First-principles data

free-standing (011) slab of polar orthorhombic (Pca21) Hf0.5Zr0.5O2 with 8 cation layers, polar c axis, layer-by-layer Hf/Zr ordering, 3 adsorbed HF per face per 37 Å² surface unit cell; one-shot HSE06 on r2SCAN+rVV10 orbitals and geometries (remark: not checked against measurements; includes the effect of the field from its faces' net charge; rough, as the bare film leaves this phase); energy change from the bare film (per HF taken up, negative if favorable) -1.529 eV
free-standing HfO2 slab (parent phase: tetragonal P42/nmc, orientation: (110), cation layers: 6), 1 adsorbed NH3 per face per 26 Å² surface unit cell, indices based on a 3.6 × 3.6 × 5.2 Å unit cell; HSE06 on r2SCAN+rVV10 geometries (remark: not checked against measurements; the film left that phase as it relaxed, and what it became depends on the search; the bare film was held to its symmetry); energy change from the bare film (per NH3 taken up, negative if favorable) -2.509 eV
free-standing (111) slab of polar orthorhombic (Pca21) ZrO2 with 3 cation layers, polar c axis, coverage of 4 H2O per 46 Å² on each face; r2SCAN+rVV10 (remark: this method missed its lab check; includes the effect of the field from its faces' net charge); energy change from the bare film (per H2O taken up, negative if favorable) -1.266 eV